Computed values

We ran r2SCAN with HSE06 band edges on an interstitial manganese atom in FeSi-type ruthenium monosilicide (remark: a lower state may be missing; a further charge may be stable; this method missed its lab check) and found that its lowest stable charge state is -1 e.
When F on P's site in zinc-blende GaP (F-43m) is calculated with HSE (remark: a charge may not be stable; a further charge may be stable), the lowest stable charge state is -2 e.
We ran r2SCAN with HSE06 band edges on an interstitial palladium atom in calcium fluoride (Fm-3m) (remark: a lower state may be missing; a further charge may be stable) and found that its lowest stable charge state is -2 e.
We ran HSE on a nickel substitutional on tantalum in ferroelectric lithium tantalate (remark: a further charge may be stable; this method missed its lab check) and found that its lowest stable charge state is -3 e.
When an interstitial palladium atom in wurtzite indium nitride is calculated with HSE (remark: a lower state may be missing; a further charge may be stable; this method missed its lab check), the lowest stable charge state is 0.00 e.
We ran HSE on a germanium substitutional on indium in ordered In<sub>0.5</sub>Al<sub>0.5</sub>P (P-4m2) (remark: a lower state may be missing; a charge may not be stable; a further charge may be stable; this method missed its lab check) and found that its lowest stable charge state is -1 e.
We ran HSE on Be on Mo's site in 3R-MoS2 (R3m) (remark: a charge may not be stable; a lower state may be missing; a further charge may be stable) and found that its lowest stable charge state is -2 e.
When an interstitial phosphorus atom in alpha-aluminum oxide is calculated with HSE (remark: a lower state may be missing; the guest may have taken a host atom's site; this method missed its lab check), the lowest stable charge state is -3 e.
We ran DD-RSH-CAM on a rhenium substitutional on gallium in luzonite-type Ga<sub>0.75</sub>Al<sub>0.25</sub>As (ordered phase of the alloy) and found that its lowest stable charge state is -1 e.
We ran HSE on a bismuth substitutional on silicon in silicon carbodiimide nitride (Aea2) (remark: a charge may not be stable; a further charge may be stable; the carriers may be the host's own; this method missed its lab check) and found that its lowest stable charge state is -3 e.
When an interstitial chromium atom in α-germanium selenide is calculated with r2SCAN+rVV10 with HSE06 band edges (remark: a lower state may be missing; a further charge may be stable), the lowest stable charge state is -1 e.
When an interstitial arsenic atom in orthorhombic antimony triselenide (Pnma) is calculated with DD-RSH-CAM (remark: a lower state may be missing; a charge may not be stable; a further charge may be stable; this method missed its lab check), the lowest stable charge state is -3 e.
We ran DD-RSH-CAM on K on Ta's site in Ta3N5 (Cmcm) (on the 8f site with 6 N neighbours at a mean 2.09 Å) (remark: a lower state may be missing) and found that its lowest stable charge state is -4 e.
We ran HSE on a rhodium substitutional on hafnium in ordered Hf<sub>0.5</sub>Zr<sub>0.5</sub>O<sub>2</sub> (Cmmm) (remark: a further charge may be stable) and found that its lowest stable charge state is -5 e.
We ran HSE on a palladium substitutional on aluminum in ordered AlSb<sub>0.125</sub>As<sub>0.875</sub> (F-43m) (ordered alloy, 16e site, 3 As + 1 Sb neighbours at a mean 2.49 Å) (remark: a charge may not be stable) and found that its lowest stable charge state is -2 e.